Calculated properties

formula; space group; case; functional; remark; result; expt.
In2GaAl3P6; Cm; neutral Al vacancy (site 2 of 2), 36-atom cell; DFT-PBE; doubtful: the moment doesn't fit the electron count, so bands are partly filled on this k-mesh; "total magnetization of the cell 1.111 μ_B; maximum atom-resolved spin moment 0.194 μ_B"; -
RbSO2F; P21/m; (001) surface, 20.4 Å film; PBE+D3(BJ); -; electron affinity 2.21 eV; -
2H-aluminum nitride; -; -; DFT-PBEsol; -; computed band gap 3.96 eV; band gap = 6.28 eV (wurtzite, 300 K)
ordered Sn0.5Si0.5O2; P21, no. 4; -; DFT-PBEsol; -; "cell parameter a 5.328 Å; b 4.237 Å; unit-cell parameter c 7.807 Å"; -
Al2PAs; R3m; -; DFT-PBEsol; -; total (electronic + ionic) dielectric constant 11.0; -
MoZrS4; P-6m2, no. 187; substitutional vanadium on the zirconium site, 1 out of 4; PBE+D3(BJ); -; "DOS within ~0.4 eV of E_F 0.248 states/eV per atom; electron spin polarization in an energy window around E_F 37.11 %; total magnetization of the cell 1.266 μ_B; maximum atom-resolved spin moment 0.826 μ_B"; -
Sn4Pt; Ccce, no. 68; (001) slab, film 6.4 angstroms in thickness; SevenNet-0 (machine-learned potential); -; surface formation energy 0.35 J/m^2; -
SnSi4C5; R3m; neutral Li interstitial, 30-atom cell; DFT-r2SCAN; doubtful: the moment doesn't fit the electron count, so bands are partly filled on this k-mesh; "total magnetization of the cell 0.599 μ_B; maximum atom-resolved spin moment 0.015 μ_B"; -
ordered CoGe0.25Si0.75; R3, no. 146; substitutional iron on the cobalt site (next to 6 Co, 1 Ge and 6 Si), 1 out of 16; SevenNet-l3i5 (machine-learned potential); -; substitution energy E_sub 0.29 eV; -
NbTaTiC3; P3m1, no. 156; substitutional phosphorus on the carbon site (next to 3 Ta and 3 Ti), 16.7% P doping; DFT-PBE; -; DOS within ~0.4 eV of E_F 0.371 states/eV per atom; -
zirconium germanate; I41/a, no. 88; (001) slab, film 5.3 angstroms in thickness; DFT-PBEsol; -; electron affinity 3.70 eV; -
Hf3CN2; I4/mmm, no. 139; -; PET-OMAD-S (machine-learned potential); -; C44 134.6 GPa; -